First-principles data

Task: estimate the r2SCAN+rVV10 result for monoclinic S6TiZr2 (space group C2/m).
Answer: zirconium 4d occupation number per atom 2.6, titanium 3d occupation number per atom 2.6, sulfur 3p occupation number per atom 4.6 and normalized first moment of the occupied S 3p projected density of states about the VBM -2.55 eV

Q: What does r2SCAN meta-GGA give for cubic Be3Cd4O12Si3Te (space group P-43n)?
A: The volume is 13.8 Å^3/atom.

Task: estimate the r2SCAN meta-GGA result for Ba2Ir2Ga5 (space group P4/mmm).
Answer: gallium 4p occupation number per atom 2.2 and barycentre of the filled part of the Ga 4p band referenced to the Fermi energy -2.96 eV

Task: estimate the r2SCAN meta-GGA result for orthorhombic Fe3Zn10 (space group Fmm2).
Answer: ΔE_f -0.02 eV per atom

Task: estimate the r2SCAN+rVV10 result for tetragonal Cl4Cs2GeI2 (space group I4/mmm).
Answer: electron band mass 0.44 m₀

Task: estimate the r2SCAN+rVV10 result for Fr2ScTe3 (space group Cmcm).
Answer: minimum scandium–tellurium bond distance d_min 2.70 Å and minimum francium–tellurium bond distance d_min 3.94 Å

Task: estimate the r2SCAN+rVV10 result for orthorhombic ordered Cs0.2K0.8Br (space group Immm).
Answer: minimum potassium–bromine bond distance d_min 3.24 Å and minimum cesium–bromine bond distance d_min 3.37 Å

Task: estimate the r2SCAN meta-GGA result for Ta7Ir (space group Pm-3).
Answer: ΔE_f -0.27 eV per atom